Crystal & Case & Functional & Remark & B$_H$ [GPa] & Isotropic aggregate shear modulus, (G$_V$ + G$_R$)/2 [GPa] \\
\hline
polar orthorhombic (Pca2_1) HfO$_2$, Y on 12.5% of cation sites, Ge on 6.25% of cation sites, compensating O vacancies on 3.12% of O sites & fully relaxed Hf$_{26}$Y$_4$Ge$_2$O$_{62}$ supercell, one special quasi-random structure & HSE06 hybrid DFT & not checked against measurements & 185 & 89 \\
Se-substituted polar orthorhombic Hf$_{0.5}$Zr$_{0.5}$O$_2$ (Pca2_1) with Se on 1.56% of the anion sites & fully relaxed Hf$_{16}$Zr$_{16}$O$_{63}$Se supercell, one special quasi-random structure & HSE06 hybrid DFT & not checked against measurements & 208 & 107 \\